Computed values

compound	symmetry	system	experimental value	method	remark	result
Tm$_{6}$CoBi$_{2}$	P-62m, no. 189	-	-	r²SCAN	-	mass density 10.42 g/cm^3; energy above the convex hull of competing phases 12 meV atom⁻¹; DOS(E$_{F}$) 0.47 per eV per atom
LiCr2Mo3O12	P-1	-	-	r2SCAN+U	-	calculated bandgap 0.24 eV
LuBiSe2	R-3m	-	-	r2SCAN+rVV10	-	bulk elastic modulus 53 GPa
AgSbSe	Pmn2$_{1}$, no. 31	-	-	r²SCAN	-	elastic shear modulus 13 GPa; Young's modulus 36 GPa
Hf$_{3}$SnO$_{8}$	P-1, no. 2	-	-	HSE06	-	magnetic moment 0.00 μB per atom
CuGaGeS$_{4}$	I-4, no. 82	-	CuGaGeS4 (tetragonal): density 3.88 g/cm³ (calculated from lattice parameters, X-ray)	HSE06	-	calculated E$_{g}$ (direct) 2.16 eV; mass density 3.89 g/cm^3; energy above the convex hull of competing phases 33 meV atom⁻¹
Y5BiP4	R-3m	-	-	r2SCAN+rVV10	without scattering by electrons; metallic, and in good metals electrons carry most of the heat; the lattice part leaves out scattering by electrons, so may be too high	κ$_{L}$ along a at 300 K (BTE, r2SCAN) 8.68 W/m-K; phonon thermal conductivity along b at 300 K from r²SCAN Boltzmann transport calculations 8.68 W/m-K; lattice contribution to the c-axis thermal conductivity at 300 K from Boltzmann transport theory at the r2SCAN level 5.07 W/m-K; directionally averaged lattice thermal conductivity κ$_{l}$ at 300 K for a monoisotopic composition (Peierls–Boltzmann equation, r2SCAN) 7.48 W/m-K; r2SCAN Boltzmann-transport lattice thermal conductivity κ$_{l}$ along the best-conducting direction at 300 K 8.68 W/m-K
Ca$_{2}$ZnGa$_{3}$	Cm, no. 8	-	-	r²SCAN	-	mass density 4.73 g/cm^3; energy above the convex hull of competing phases -1 meV atom⁻¹; atomization energy per atom 2.91 eV per atom; DOS(E$_{F}$) 0.31 per eV per atom
Zn$_{2}$VN$_{3}$	Cmc2$_{1}$, no. 36	-	-	AMSET without the carriers' screening of phonons (r2SCAN's bands fitted to HSE06's, with spin-orbit coupling)	-	AMSET-calculated hole mobility μ$_{h}$ at 600 K 11 cm2/V·s; AMSET power factor S²σ at optimal hole doping at 600 K 9.2 μW/(cm K²); S (AMSET, p = 10¹⁹ cm⁻³, T = 600 K) 435 uV/K; peak p-type ZT at 600 K with an assumed lattice thermal conductivity 0.43; hole mobility μ$_{h}$ at 600 K along the second-highest-mobility axis (AMSET) 9 cm2/V·s; 1/τ$_{POP}$ (holes, pure crystal, 600 K) 118.4 per ps
Ta$_{3}$B$_{2}$	P4/mbm, no. 127	-	-	r2SCAN+rVV10	-	bulk elastic modulus 276 GPa
CsVO$_{3}$	Pbcm, no. 57	element: O, site: O3	-	the Bethe-Salpeter equation for an X-ray absorption spectrum (on r2SCAN's bands)	at one of O's 3 sites	σ$_{abs}$ at the first O K-edge XAS peak (BSE) 2.96 Mb
TiNbO$_{4}$	Cmmm, no. 65	wavelength: 633, thickness: 10	-	PBEsol	-	reflectance contrast between polarisations at 633 nm 9 points; mean absorption cross section per unit volume of a small sphere in water at wavelengths from 400 to 700 nm 1.3 μm² per μm³; mean absorption cross section per unit volume of a small sphere in water at wavelengths from 700 to 1350 nm 24.8 μm² per μm³; average interband ε$_{2}$ from 800 to 2500 nm 2.1